Computed values

Calculations on Fe_Ga at the (111) extrinsic stacking fault in AsGa (space group F$\bar{4}$3m) (charge state 0, relative to its bulk site) with r2SCAN (VASP) (remark: not checked against measurements) yield a site energy at 1.2 Å from the fault center toward the anion face (cubic stacking) of -0.009 eV, an E$_{site}$ at d = 2.0 Å from the fault center (cation-face side, hexagonal layer) of -0.023 eV, a relative energy of the site in a hexagonally stacked layer 4.5 Å from the fault centre towards the anion-terminated face of -0.027 eV, a site energy at 5.3 Å from the fault center toward the cation face (cubic stacking) of -0.007 eV and a site energy at 8.6 Å from the fault center toward the cation face (cubic stacking) of 0.001 eV. Calculations on interstitial Fe at the intrinsic stacking fault on (111) in Ge (space group Fd-3m) (charge 0, relative to its lowest site in the bulk) with HSE06 on r2SCAN geometries (VASP) (remark: not checked against measurements) yield an E$_{site}$ at d = 1.6 Å from the fault center (next to 6 Ge) of -0.036 eV.